Simulation summary

Crystal & Symmetry & System & Theory & Result \\
\hline
Hg3S2Se & P63mc, no. 186 & pressurized to 2 GPa & r²SCAN & reflectance R at λ = 589 nm 25.88 %; index of refraction at 589 nm 2.934; extinction coefficient at 589 nm 0.597; index of refraction at 193 nm 2.736; extinction coefficient at 193 nm 1.335 \\
Sn2BiSbS5 & Cmc21, no. 36 & - & GGA-PBEsol & cell volume per atom 24.9 Å³/atom \\